Calculated properties

B2 Co1 Mo2(100) surface in Immm, 6.3 Å thick film / r2SCAN+rVV10 / density of states within about 0.2 eV of the Fermi energy: 0.611 states/eV per atom
In2 N1 Sc6(111) surface in Fm-3m, 15.4 Å thick film / DFT (LDA) / density of states within about 0.2 eV of the Fermi energy: 1.076 states/eV per atom
Ni3 Ta1(0001) surface in R-3m, 6.4 Å thick film / optB88-vdW / density of states within about 0.2 eV of the Fermi energy: 0.662 states/eV per atom
YCoGa in P-62m, (10-10) surface, 6.0 Å film / DFT-PBEsol / density of states within about 0.2 eV of the Fermi energy: 0.678 states/eV per atom
Al1 Ir1 La1, (010) thin film, ca. 8 Å thick, in the ordered crystal's own setting, outermost Al sites occupied by Ga / DFT-HSE06 / density of states within about 0.2 eV of the Fermi energy: 0.524 states/eV per atom
Mn2Co3Al in Cmmm, (010) surface, 11.9 Å film / DFT-PBEsol / density of states within about 0.2 eV of the Fermi energy: 0.766 states/eV per atom / spin polarization near E_F: 24.20 % / largest on-site spin moment: 3.007 μ_B
Hf1 Pt1 Se2 Te2 in Cm / rVV10 / density of states within about 0.2 eV of the Fermi energy: 0.247 states/eV per atom
P4 W1(001) surface in C2/c, 10.9 Å thick film / DFT-HSE06 / density of states within about 0.2 eV of the Fermi energy: 0.216 states/eV per atom